Simulation summary

According to r2SCANh, BeB$_{2}$O$_{4}$ (space group #82) has a theoretical bandgap energy of 8.63 eV.
At the r2SCANh level, PbLu$_{15}$W$_{7}$TcO$_{48}$ (space group #1) shows a theoretical bandgap energy of 1.80 eV.
According to DD-r2SCANH, tetragonal SiS$_{2}$ (space group #122) has a theoretical bandgap energy of 4.63 eV.
According to hybrid DFT (HSE06), Mg8Si7PoF48 (space group R-3) has a theoretical bandgap energy of 7.50 eV.
At the hybrid DFT (HSE06) level, α-Ti$_{3}$AlC$_{2}$ shows a theoretical bandgap energy of 0.00 eV. Experimentally, it has a band gap of 0 eV (MAX phase, a metal, no gap).
At the hybrid DFT (HSE06) level, NaBaZrSbO6 (space group P4/nmm) shows a theoretical bandgap energy of 5.20 eV.
At the DD-RSH-CAM with spin-orbit coupling level, ordered Hg$_{0.5}$Zn$_{0.5}$InGaSnAsP$_{3}$ (space group #1) shows a theoretical bandgap energy of 1.22 eV.
At the r2SCANh level, Ba4AgMo5O20 (space group P-1) shows a theoretical bandgap energy of 1.81 eV.
At the DD-r2SCANH with spin-orbit coupling level, Cd$_{2}$SF$_{2}$ (space group #137) shows a theoretical bandgap energy of 3.20 eV.
According to hybrid DFT (HSE06), Ti$_{3}$Pt$_{2}$CuInSn$_{2}$ (space group #44) has a theoretical bandgap energy of 0.70 eV.
At the hybrid DFT (HSE06) level, ZnSiAs$_{2}$ (space group #33) shows a theoretical bandgap energy of 1.68 eV. In the lab, ZnSiAs2 (chalcopyrite, I-42d) shows a band gap of 1.7 eV (300 K, direct).
According to DFT (r2SCAN), ScMgGe$_{2}$ (space group #63) has a theoretical bandgap energy of 0.00 eV.
At the hybrid DFT (HSE06) level, LaCu$_{7}$In$_{6}$O$_{14}$ (space group #148) shows a theoretical bandgap energy of 1.97 eV.
At the hybrid DFT (HSE06) level, Ti7Sn16SeO48 (space group Cmmm) shows a theoretical bandgap energy of 2.69 eV.
At the r2SCANh level, Li12Ge2S5 (space group R-3m) shows a theoretical bandgap energy of 1.60 eV.
At the hybrid DFT (HSE06) level, LiSiB (space group #62) shows a theoretical bandgap energy of 0.53 eV.
At the HSE06+D3 level, Ag$_{2}$CuPSe$_{4}$ (space group #1) (no spin) shows a theoretical bandgap energy of 1.73 eV.
According to GW (G0W0@r2SCAN), HfNI (space group Pmmn) (start: r²SCAN) has a theoretical bandgap energy of 3.35 eV.
According to hybrid DFT (HSE06), Mg$_{12}$Cd$_{4}$Se$_{15}$ (space group #217) has a theoretical bandgap energy of 3.14 eV.
According to DFT (r2SCAN), NiB (space group #62) has a theoretical bandgap energy of 0.00 eV. Experimentally, NiB (Cmcm) has a band gap of 0 eV (metallic, no gap).
At the hybrid DFT (HSE06) level, PbMg$_{39}$O$_{40}$ (space group #2) shows a theoretical bandgap energy of 4.08 eV.
At the hybrid DFT (HSE06) level, Ca$_{6}$Sc$_{2}$O$_{9}$ (space group #164) shows a theoretical bandgap energy of 5.29 eV.
At the hybrid DFT (HSE06) level, KTaAs$_{2}$ (space group #115) shows a theoretical bandgap energy of 0.52 eV.
According to hybrid DFT (HSE06), MgNiO$_{2}$ (space group #166) has a theoretical bandgap energy of 5.14 eV.